Calculated properties

* LaRu3Si2 [P6/mmm], r2SCAN structure: PBEsol resistivity–mean free path product for transport along a, constant-λ approximation 42.8 ×10⁻¹⁶ Ω m², resistivity–mean free path product for transport along c, constant-λ approximation 19.4 ×10⁻¹⁶ Ω m², product of bulk resistivity and electron mean free path ρ0λ (constant λ, conductivity averaged over directions) 30.5 ×10⁻¹⁶ Ω m²
* MgCuSn [F-43m]: PBEsol (remark: not checked against measurements) resistivity–mean free path product, constant-λ approximation 10.6 ×10⁻¹⁶ Ω m²